Computed values

GeZr3O8 (I4/mmm) by MACE-MPA-0 (machine-learned potential) (remark: without LO-TO splitting) => highest optical phonon frequency at Γ 640 cm^-1
Cr4MgO8 (F-43m), -0.5% isotropic strain within the (001) plane by PBE => electronic DOS in a window of about ±0.4 eV centered on the Fermi energy 0.510 states/eV per atom, spin polarisation near the Fermi level 99.92 %, largest atomic spin magnetic moment 2.082 Bohr magnetons, strain energy 0.366 meV/atom, average in-plane normal stress (+ tensile, − compressive) -0.934 GPa
TaZrGe2Si2 (C2) by SevenNet-0 (machine-learned potential) => V/N 16.4 Å³/atom
PbInNb6 (Pm-3), +3% biaxial strain in (001), no Poisson relaxation by PBEsol => avg. NN distance rNN 2.718 Å, shortest In–neighbor distance in the first coordination shell 2.983 Å, longest In bond length in the first coordination shell 3.020 Å
Si2CGe (Cm), -1.2% [100] uniaxial strain by PBEsol => longest Ge bond length in the first coordination shell 2.404 Å, average lateral strain 0.330 %
SnO, free-standing 2D crystal by LDA => calculated smallest valence-to-conduction band gap at the same k-point 3.141 eV
Ga2Fe6YGe4 (Cmcm) by PBE => net magnetization 0.74 μ_B/atom
MoWN2 (P-6m2) by MACE-MPA-0 (machine-learned potential) => formation energy -0.19 eV/atom
PdTiTe2S2 (P2/m) by rev-vdW-DF2 => electronic DOS in a window of about ±0.2 eV centered on the Fermi energy 0.480 states/eV per atom
Sn4SSe7 (P3m1) by LDA (remark: doubtful: it includes the strain energy of another functional's geometry) => formation energy -0.17 eV/atom
Sn2CuAg5 (Pmm2) by PBEsol => electronic DOS in a window of about ±0.2 eV centered on the Fermi energy 0.295 states/eV per atom
BP (P-6m2) by r²SCAN+rVV10 => elastic constant C33 25.28 GPa, elastic constant C44 5.24 GPa, νH 0.230 [expt.: BP (F-43m): Poisson's ratio = 0.19]
HfZrTiTe6 (P3m1), +0.75% biaxial strain in the (0001) plane by PBE+D3(BJ) => electronic DOS in a window of about ±0.2 eV centered on the Fermi energy 0.379 states/eV per atom, strain energy 0.813 meV/atom, average in-plane normal stress (+ tensile, − compressive) 0.640 GPa
SrCO3 (Pnma) by PBEsol+D3 (remark: doubtful: it includes the strain energy of another functional's geometry) => formation energy -2.38 eV/atom [expt.: formation enthalpy = -1218.7 kJ/mol (strontianite, 298 K)]
GeSi3 (P3m1) by CHGNet 0.3.0 (machine-learned potential) => minimum optical phonon frequency ω_min at the Γ point (imaginary modes negative) 94.63 cm^-1
CsTlTiCl6 (P3m1) by HSE06 => calculated band gap 3.35 eV
AlGa3N4 (P3m1), +0.5% isotropic strain within the (0001) plane by PET-OMat-S (machine-learned potential) => strain energy 0.735 meV/atom, average in-plane normal stress (+ tensile, − compressive) 2.042 GPa
In2HgBa2O6 (R-3m) by MACE-MPA-0 (machine-learned potential) => formation energy -1.55 eV/atom
Al5Ti3 (Pmmm), +3% biaxial strain in (001), no Poisson relaxation by rSCAN => electronic DOS in a window of about ±0.2 eV centered on the Fermi energy 0.552 states/eV per atom
Ni3Fe2Mn (P4/mmm), +1% biaxial strain in (001), no Poisson relaxation by PBEsol => electronic DOS in a window of about ±0.2 eV centered on the Fermi energy 1.017 states/eV per atom, spin polarisation near the Fermi level 22.62 %, largest atomic spin magnetic moment 2.543 Bohr magnetons, strain energy 2.774 meV/atom, average in-plane normal stress (+ tensile, − compressive) 4.311 GPa
rock-salt SrS (Fm-3m) by r²SCAN => calculated smallest valence-to-conduction band gap at the same k-point 3.385 eV [expt.: smallest direct gap = 4.83 eV (NaCl type, single crystal, 2 K, direct gap at X point)]
WNbSSe3 (P3m1), +1% isotropic strain within the (0001) plane by r²SCAN => electronic DOS in a window of about ±0.2 eV centered on the Fermi energy 0.479 states/eV per atom
PbO, free-standing 2D crystal, in-plane uniaxial ε = +1.5%, ⊥ shortest lattice translation by PBEsol => ionization energy 4.70 eV
TiHf2Se6, free-standing 2D crystal, uniaxial strain of +2% in the sheet plane, transverse to the shortest primitive vector, no Poisson relaxation by PBEsol => electron affinity 5.26 eV
SiGe (P63mc), in the SiSn lattice by PBE => calculated band gap 0.00 eV [expt.: Si0.5Ge0.5 (alloy, amorphous): optical gap = 1.43 eV (film, hydrogenated a-Si,Ge:H, about 50 at.% Ge, magnetron sputtered, Tauc plot)]
Mn3Cs2GeP4 (C222) by PBE => largest atomic spin magnetic moment 3.320 Bohr magnetons
Ge5Si (P3m1), at 1.5 GPa by r²SCAN+SOC => calculated band gap 0.62 eV
Ge2ZrTiO6 (R3m), -1.2% [0001] uniaxial strain by PBEsol => average lateral strain 0.248 %
MoW2NbSi8 (Cmmm), -1.5% isotropic strain within the (100) plane by PBEsol => strain energy 11.37 meV/atom, average in-plane normal stress (+ tensile, − compressive) -9.112 GPa
GaAlO3 (R32) by MACE-MPA-0 (machine-learned potential) (remark: without LO-TO splitting) => highest optical phonon frequency at Γ 685 cm^-1
MoWO6 (C2/m) by r²SCAN => minimum distance from W to any other atom 1.906 Å
W3V (Cmmm) by PET-OMat-S (machine-learned potential) => polycrystalline shear modulus in the Voigt-Reuss-Hill approximation 110.4 GPa, Young's modulus (Voigt–Reuss–Hill average) 290.9 GPa, νH 0.317, vL (polycrystal) 5.058 km/s, isotropic aggregate VS 2.618 km/s, elastic-constant Debye temperature TD 349.8 K